When the etch step (*N)SiF3 + HF(g) → *NH + SiF4(g) (HF breaking the last Si-N back bond, with a neighbouring group of the surface as the proton's relay; once the site has reacted with 2 HF; the site also has a dative bond to *NH2) on β-Si$_3$N$_4$(10-10) slab capped with 4.5 NH$_2$/nm² and 4.5 NH/nm² (A$_{cell}$ = 1.32 nm²) is calculated with rev-vdW-DF2//r²SCAN+rVV10 (remark: not checked against measurements), the energy of adsorption before reaction (negative = favourable) is -0.80 eV, the ΔE$_{rxn}$ with reactants and products at infinite separation is -0.38 eV, the energy of reaction from infinitely separated reactants to surface-bound products prior to desorption is -0.73 eV and the E$_{des}$ of the gaseous product is 0.35 eV.

We ran RPBE//r²SCAN+rVV10 on the etch step (*Si)(*SiH)2Si(OCH3) + HCl(g) → (*Si)(*SiH)SiCl(OCH3) + *SiH2 (HCl breaking the Si-Si chain bond) on H/Si(110) at a coverage of one H on every top-layer Si atom (A$_{cell}$ = 1.25 nm²) (remark: not checked against measurements) and found that its energy of adsorption before reaction (negative = favourable) is 0.12 eV and its E(product) − E(separated reactants) is 1.06 eV.

When the reaction Ge-O-H* + ZrCl4 → Ge-O-ZrCl3* + HCl (next cycle's ligand exchange; following O-H* + GeCl4 → O-GeCl3* + HCl and then O-GeCl3* + H2O → O-GeCl2(OH)* + HCl and then O-GeCl2(OH)* + H2O → O-GeCl(OH)2* + HCl and then O-GeCl(OH)2* + H2O → O-Ge(OH)3* + HCl; the grafted Ge is bonded to one O of the surface) on α-cristobalite SiO2(101) with 4.9 single silanols per nm² (1.63 nm² cell) is calculated with rev-vdW-DF2//r²SCAN+rVV10 (remark: not checked against measurements), the pre-reaction adsorption energy (negative = energetically favorable) is -1.36 eV, the reaction energy with reactants and products at infinite separation is -0.20 eV, the net energy change from isolated reactants to isolated products at the most favorable site examined is -0.50 eV, the net energy change for adsorption plus surface reaction, starting from separated reactants and excluding product desorption is -0.65 eV and the energy required to desorb the gaseous product is 0.45 eV.

When the etch step (*Ge)2(*GeI)GeI + HI(g) → (*Ge)(*GeI)GeI2 + *GeH (HI breaking the Ge-Ge back bond) on Ge(100)(2×1) with two I atoms per dimer (one on each Ge) (A$_{cell}$ = 1.28 nm²) is calculated with rev-vdW-DF2//r²SCAN+rVV10 (remark: not checked against measurements), the energy of adsorption before reaction (negative = favourable) is -0.22 eV, the E(product) − E(separated reactants) is 0.80 eV and the energy of reaction from isolated reactants to product at the most favorable site sampled is 0.64 eV.